Simulation summary

Q: What does HSE06 give for O-vacancy defect in a-InGaZnO<sub>4</sub> cooled at 3 K ps⁻¹ (E<sub>F</sub> at the CBM, referenced to ½O<sub>2</sub>) (remark: a learned potential made the glass; not checked against measurements)?
A: The standard deviation over samples of the formation energy at the most stable site (charge +2) is 0.25 eV and the standard deviation over samples of the formation energy at the most stable site (charge 0) is 0.15 eV.